Computed values

formula, symmetry, case, method, result
LaNaNbO6Sc, C2/m, -, r2SCAN meta-GGA, lattice constant a 7.931 Å; lattice constant b 8.024 Å; lattice constant c 8.026 Å; density 5.146 g/cm³; mean distance to the nearest neighbour 2.088 Å; β of the conventional cell 90.11 °
NbO8Ru3, Cmmm, at p = 4 GPa, DFT (PBEsol), volume 11 Å³/atom
ordered InSbS1.5Te1.5, Cm, -, DFT (PBEsol), mean electron mass 0.27 m_e
MoTe2 (molybdenum ditelluride), -, free-standing 2D crystal, HSE06 hybrid DFT, calculated band gap 1.8 eV